Crystal	Symmetry	Theory	Result
Na6Co(SO4)4·4H2O	P-1, #2	DFT-HSE06	max abs(m) in Co atomic spheres 2.63 μB
Cu2FeI4	I-42m	DFT-HSE06	max abs(m) in Fe atomic spheres 3.58 μB
K3Co2O4	C2/c, #15	DFT-HSE06	max abs(m) in Co atomic spheres 1.68 μB
CsMn(NO2)3	R3	DFT-HSE06	max abs(m) in Mn atomic spheres 4.39 μB
K2CuCl3F	Amm2, #38	DFT-HSE06	max abs(m) in Cu atomic spheres 0.66 μB
KTlNiF6	P-31c, #163	DFT-HSE06	max abs(m) in Ni atomic spheres 1.76 μB
Sr2CoO4	P2_1/c, #14	DFT-HSE06	max abs(m) in Co atomic spheres 3.04 μB; max abs(m) in O atomic spheres 0.42 μB
Mn2Am3Sb3O14	R-3m, #166	DFT-HSE06	max abs(m) in Am atomic spheres 5.45 μB; max abs(m) in Mn atomic spheres 4.27 μB
Rb2TlCu2Cl6	P-1, #2	DFT-HSE06	max abs(m) in Cu atomic spheres 0.41 μB
Ag3P2S8	P-3m1	DFT-HSE06	max abs(m) in Ag atomic spheres 0.27 μB; max abs(m) in S atomic spheres 0.20 μB
KNa2VBr6	R3, #146	DFT-HSE06	max abs(m) in V atomic spheres 1.86 μB
NiScAlO4	Imma	DFT-HSE06	max abs(m) in Ni atomic spheres 1.71 μB
CrPaAsO6	P-31c	DFT-HSE06	max abs(m) in Cr atomic spheres 2.34 μB; max abs(m) in As atomic spheres 0.17 μB
Mn3Fe2O8	Pmn21	DFT-HSE06	max abs(m) in Fe atomic spheres 3.88 μB; max abs(m) in Mn atomic spheres 3.26 μB; max abs(m) in O atomic spheres 0.20 μB
Cs3K2IrO6	C2/m	DFT-HSE06	max abs(m) in Ir atomic spheres 0.80 μB; max abs(m) in O atomic spheres 0.24 μB
Li3Cr3GeO8	R-3m	DFT-HSE06	max abs(m) in Cr atomic spheres 2.46 μB